Calculated properties

Q: What does PBEsol give for Sr5RuO8 (space group Pbam)?
A: The formation enthalpy is -2.34 eV atom⁻¹.

Task: estimate the the study of doping limits (r2SCAN+rVV10, against HSE06's band edges) result for NaMg2GaTe4 (space group C2/m).
Answer: n-type pinning energy below the CBM 0.67 eV, p-type dopability limit above the valence band edge 1.21 eV and min(n-type doping limit below CBM, p-type doping limit above VBM) 0.67 eV